Computed values

| formula | symmetry | case | theory | remark | specific surface energy [J m⁻²] | measured |
|---|---|---|---|---|---|---|
| AsSn | P6_3/mmc | (10-10) surface plane, 6.9 Å thin film | r²SCAN+D3(BJ) | - | 0.69 | - |
| La5Ga2 | Ibam | (100) surface, 7.9 Å film | PBEsol | - | 1.04 | - |
| CoRh | I4_1/amd | (110) surface plane, 6.4 Å thin film | HSE06 | doubtful: it includes the strain energy of another functional's geometry | 1.94 | - |
| α-Cl4Th | - | (101) surface plane, 11.5 Å thin film | HISS+SOC | doubtful: it includes the strain energy of another functional's geometry | 0.11 | - |
| GaKSe2 | C2/c | (001) surface plane, 10.7 Å thin film | optB88-vdW | doubtful: it includes the strain energy of another functional's geometry | 0.43 | - |
| RuSn4 | Ccce | (110) surface plane, 5.5 Å thin film | PET-OMAD-S (machine-learned potential) | - | 0.59 | - |
| GaPd2Sc2 | Immm | (100) surface plane, 6.4 Å thin film | r²SCAN | - | 1.57 | - |
| PtTa | Pmma | (001) surface plane, 5.0 Å thin film | PBEsol | - | 2.58 | - |
| AgMg4Y | Pmma | (001) surface plane, 15.3 Å thin film | PBEsol | - | 1.01 | - |
| CeScSb | I4/mmm | (001) surface, 8.1 Å film | PBEsol | - | 0.82 | - |
| Sc4BBr3Cl2 | C2/m | (010) surface, 5.4 Å film | r²SCAN | - | 0.96 | - |
| MgPd2Sb | Fm-3m | (110) surface plane, 11.4 Å thin film | HSE03+SOC | doubtful: it includes the strain energy of another functional's geometry | 0.79 | - |
| Ta5Nb4Pd | P4/mmm | (110) surface, 9.3 Å film | r²SCAN | - | 2.35 | - |
| UPTe | I4/mmm | (100) surface, 6.0 Å film | PBEsol | - | 1.17 | - |
| Ga2N7Sc5 | C2/m | (100) surface plane, 9.8 Å thin film | r²SCAN+SOC | doubtful: the cell, or its vacuum, may be too small for this result | 1.61 | - |
| Fe5Ga | C2/m | (100) surface plane, 10.3 Å thin film | r²SCAN | - | 2.45 | - |
| columbite O2Ti | - | (110) surface plane, 10.5 Å thin film | HSE06 | - | 0.98 | O2Ti (rutile, P42/mnm): mean surface energy 2.2 J/m² (calorimetry) |
| Co2CuTi3 | P-3m1 | (10-10) surface plane, 7.2 Å thin film | r²SCAN | doubtful | 2.45 | - |
| NOSc2 | C2/c | (110) surface plane, 9.5 Å thin film | SevenNet-l3i5 (machine-learned potential) | - | 1.17 | - |
| MoTaV | P4/nmm | (100) surface plane, 6.2 Å thin film | r²SCAN+SOC | - | 3.07 | - |
| Ru5Si4Ti | P4/mmm | (101) surface plane, 5.8 Å thin film | PET-MAD-S 1.6 (machine-learned potential) | - | 2.69 | - |
| AsIn4PSb2 | P3m1 | (11-20) surface plane, 11.0 Å thin film | MS0 | doubtful: it includes the strain energy of another functional's geometry | 0.39 | - |
| TaMo2N3 | P-31m | (10-10) surface, 12.9 Å film | HSEsol | doubtful: it includes the strain energy of another functional's geometry | 2.96 | - |
| BaCu2Si | Pmmn | (100) surface plane, 12.5 Å thin film | r²SCAN+SOC | doubtful: it includes the strain energy of another functional's geometry | 0.85 | - |
| RbCdInCl6 | P312 | (11-20) surface, 6.7 Å film | PET-OMAD-S+D3(BJ) (machine-learned potential) | - | 0.26 | - |
| AlC2Nb | R-3m | (11-20) surface plane, 4.7 Å thin film | r²SCAN | - | 3.03 | - |
| TaNb6Mo2 | C2/m | (100) surface, 9.7 Å film | HSE06 | doubtful: it includes the strain energy of another functional's geometry | 2.99 | - |
| PtS2SnTe2 | Imm2 | (010) surface plane, 7.8 Å thin film | PET-OMat-S (machine-learned potential) | - | 0.25 | - |
| C2HfTa | P4/nmm | (110) surface plane, 6.8 Å thin film | r²SCAN | - | 1.69 | - |
| Al5Se8 | F-43m | (001) surface plane, 15.6 Å thin film | HSE06 | doubtful: it includes the strain energy of another functional's geometry | 0.04 | - |
| CoNi2Al4 | R-3m | (0001) surface, 6.5 Å film | MACE-MPA-0 (machine-learned potential) | - | 1.59 | - |
| RbNbAsO5Cl | P4/nmm | (100) surface, 13.4 Å film | MACE-MPA-0 (machine-learned potential) | - | 0.36 | - |